Calculated properties

unsupported (110) nanosheet comprising 8 cationic layers of t-ZrO2 (P42/nmc), indices based on a 3.6 × 3.6 × 5.2 Å unit cell, F substituted for 2 O per 26 Å² on each face, 2 F per O removed | HSE06 on r²SCAN+rVV10 geometries (remark: not checked against measurements; it may have no barrier to the lower form; only metastable; the k-mesh can miss a band edge) | EA (bulk band edge, mean of both faces): 3.27 eV
polar orthorhombic (space group No. 29) Hf0.5Zr0.5O2 co-substituted with La (12.5% of cation sites) and Ce (6.25% of cation sites) plus compensating O-site vacancies (3.12% of O sites), cell and ions relaxed to zero stress, single Hf13Zr13La4Ce2O62 SQS cell | r²SCAN+rVV10 (remark: the polar phase is strongly distorted) | average dynamical charge of La, Born (transverse): 4.26 e | average dynamical charge of Hf, Born (transverse): 5.27 e | average dynamical charge of Zr, Born (transverse): 5.32 e | average dynamical charge of Ce, Born (transverse): 5.28 e | average dynamical charge of O, Born (transverse): -2.67 e
amorphous In-Ga oxide (In:Ga = 1:1), Ga atom (bonded to 4 O; 3.37 Å from the defect) at an O vacancy holding two H (charge +2; as one H on metal and a hydroxyl; the missing O was bonded to 2 In and 1 Ga; nearest metals Ga at 1.9 Å, In at 2.3 Å, In at 2.3 Å, Ga at 3.6 Å and In at 3.7 Å) | HSE06 on r²SCAN geometries (remark: such values missed their lab check; a learned potential made the glass) | C_Q(⁷¹Ga): 27.3 MHz
gas-phase dissociative electron attachment e⁻ + GeMe2Cl2 → GeMe2Cl + Cl⁻ | B2GP-PLYP-D3(BJ)//ωB97X-D3(BJ) (remark: not checked against measurements) | minimum energy thermochemically required for the reaction at 0 K: 0.75 eV